With r2SCAN+rVV10, we obtain for a Br atom (bonded to 3 Y of the surface) of reacted HBr (split into Br (on Y) and H (on O)) on pristine bixbyite-type Y₂O₃(111) (surface coverage 0.52 nm⁻²) (remark: other products may be lower) a shortest Br(adsorbate)–Y(surface) bond length of 3.02 Å, a longest adsorbate–surface Br–Y bond of 3.16 Å and a height along the surface normal, measured from the adsorbate-free slab's topmost heavy atom of 1.1 Å.
Calculations on Co diffusion along the Σ7 (21-30)[0001] symmetric tilt grain boundary in hcp Ru with PBEsol (remark: the same calculation in r2SCAN missed its lab check) yield a relative energy of substitutional Co, referenced to the most stable Co state there of 0.00 eV, an energy of the Co–vacancy pair on the Ru lattice sites above the Co ground-state configuration there of 0.95 eV and an E(Co interstitial or interstitialcy) − E(most stable Co state there) of 0.56 eV.
With RPBE, we obtain for a single Sb adatom at a close-packed step of Ni(100) an energy at the lower step edge relative to the terrace of -0.203 eV.
With r2SCAN ΔSCF on r2SCAN+rVV10 geometries, we obtain for a C atom (in C5O5W; bonded to O and W; C-O 1.15 Å, C-W 2.04 Å; one of 4 alike) of the adsorbed product of the step W(CO)6 → W(CO)5* + CO on hydroxylated α-Al₂O₃ (0001) facet with bridge-bonded OH at a surface concentration of 15.3/nm² (surface coverage 0.73 nm⁻²) (remark: its lab check passed, but had no case like this; the product may have lower forms) a C 1s binding energy (referenced to the vacuum level of the adsorbate-free surface, calibrated to one measured line) of 291.21 eV.
Calculations on a Zn atom (bonded to 4 O at 1.94 to 2.04 Å) (the higher in coupling of 2 such) in amorphous ternary oxide containing gallium and zinc in a mole ratio of 1 to 5 (quenched, defect-free, sample ID 6) with HSE06 on r2SCAN geometries (remark: such values missed their lab check; a learned potential made the glass) yield a ⁶⁷Zn quadrupolar coupling constant C_Q of 16.4 MHz.
Calculations on the N-Hf pair (N_O–Hf_Zr) in baddeleyite (ZrO₂) (charge +2, spin 1/2, on the O site with 3 Zr at a mean 2.09 Å, about C1 symmetry, nucleus: Zr with 7 O at 2.07 to 2.31 Å, 3.15 Å from the atom with the most spin) with DD-PBE0 on HSE06 geometries (remark: the isotropic part lacks core polarization) yield a Zr-91 spin-dipolar hyperfine constant A_dip (A∥ = A_iso + 2A_dip) of -1.92 MHz.
With DD-PBE0 on HSE06 geometries, we obtain for the K-Al pair (Kᵢ–Al_Si) in low quartz (SiO₂) (charge +1, spin 1/2, about C1 symmetry, nucleus: O with 1 Si at 1.63 Å, 1 Al at 1.75 Å and 1 K at 2.87 Å, 2.37 Å from the atom with the most spin) (remark: HSE06, which gave the structure, may spread the hole too far) an isotropic hyperfine parameter a for ¹⁷O of -42.9 MHz, an A_dip(¹⁷O) (A∥ = A_iso + 2A_dip) of -51.3 MHz, a ¹⁷O quadrupolar coupling constant C_Q of 5.29 MHz and a net spin within the atom's Voronoi cell of 0.298 electrons.
With HSE06 on r2SCAN geometries, we obtain for an O atom (bonded to 1 Ga and 2 Zn; to 1 In, 1 Ga and 2 Zn without the defect; 2.48 Å from the defect) at an O vacancy (charge +2; the missing O was bonded to 2 In, 1 Ga and 1 Zn; nearest metals Ga at 2.1 Å, In at 2.3 Å, Zn at 2.6 Å, In at 3.1 Å and Zn at 3.3 Å) in amorphous indium gallium zinc oxide with an atomic ratio of In:Ga:Zn = 1:2:1 (remark: such values missed their lab check; a learned potential made the glass) a ¹⁷O QCC (C_Q) of 3.79 MHz.